DFT results

TiN (R3m) was studied in DFT (r2SCAN), where its density of states within about 0.2 eV of the Fermi level equals 0.186 states/eV per atom, its mean Fermi velocity equals 2.740 10⁵ m/s, its Drude plasma energy (mean over directions) equals 1.760 eV, its Drude plasma energy (in the basal plane) equals 1.856 eV, its Drude plasma energy (along c) equals 1.549 eV and its resistivity times mean free path, ρλ (mean over directions) equals 42.83 10⁻¹⁶ Ω m². Experimentally, TiN (Fm-3m) has a plasma energy of 7 eV.